First-principles data

tetragonal rhodium silver selenide Rh2AgSe4 (I4_1/amd, #141), Te_Se, sublattice concentration 1/16; TM (remark: doubtful: it includes the strain energy of another functional's geometry); substitution energy 0.08 eV
monoclinic Cu2SiS3 (Cc, #9), vanadium substituting for Si, sublattice concentration 1/6; DFT-PBEsol; substitution energy -0.29 eV
tetragonal Ca-Rh-Al compound CaRhAl5 (P4/mmm, #123), Na_Ca, sublattice concentration 1/4; DFT-PBEsol; substitution energy 1.58 eV
tetragonal Ni-Cu-Zn compound NiCu6Zn (P4/mmm, #123), Pt_Cu (site 1 of 2), sublattice concentration 1/24; BLYP (remark: doubtful: it includes the strain energy of another functional's geometry); substitution energy -0.59 eV
Cu2Sb-type manganese aluminum germanide, Co_Al, sublattice concentration 1/8; DFT (LDA) (remark: doubtful: it includes the strain energy of another functional's geometry); substitution energy 0.73 eV
trigonal Co-Au-Cu-Sn compound CoAu2Cu3Sn6 (P3m1, #156), Cd_Cu (next to 1 Co, 1 Cu and 6 Sn), sublattice concentration 1/9; DFT-HSE06 (remark: doubtful: it includes the strain energy of another functional's geometry); substitution energy 0.39 eV
triclinic Sr-Ca compound Sr7Ca3 (P-1, #2), Y_Sr (site 2 of 4), sublattice concentration 1/21; DFT-PBEsol; substitution energy 0.77 eV
Sc2InAlC (P4/mmm), Sn substituting for In, 1 in 6; PET-OMAD-S (machine-learned potential); substitution energy -0.52 eV
pyrite-type magnesium peroxide, Se_O, sublattice concentration 1/32; BLYP (remark: doubtful: it includes the strain energy of another functional's geometry); substitution energy 3.40 eV
cubic ferroferric oxide (Fe3O4) (Fd-3m, #227), Br_Fe (4-fold site), sublattice concentration 1/12; DFT-PBEsol; substitution energy 3.60 eV
L12 Ni3Sn (Pm-3m, #221), Na_Ni, sublattice concentration 1/24; PET-OMat-S (machine-learned potential); substitution energy 1.68 eV
trigonal Ag-Cu-Al compound AgCu3Al6 (P3m1, #156), Hg_Al (site 2 of 6), sublattice concentration 1/18; DFT (LDA) (remark: doubtful: it includes the strain energy of another functional's geometry); substitution energy 0.23 eV
cubic titanium rhodium boride Ti2Rh6B (Fm-3m, #225), Nb_Ti, sublattice concentration 1/8; DFT-HSE06; substitution energy 0.57 eV
triclinic Cd6ZnSTe6 (P1, #1), Cu_Cd (site 3 of 6), sublattice concentration 1/12; DFT-r2SCAN; substitution energy 1.42 eV
orthorhombic In4N2PSb (Amm2, #38), Te_Sb, sublattice concentration 1/4; vdW-DF2 (remark: doubtful: it includes the strain energy of another functional's geometry); substitution energy -0.56 eV
In5Ga2As2Sb5 (Cm), Ge substituting for In (site 3 of 5), 1 in 15; r2SCAN+SOC (remark: doubtful: it includes the strain energy of another functional's geometry); substitution energy 1.14 eV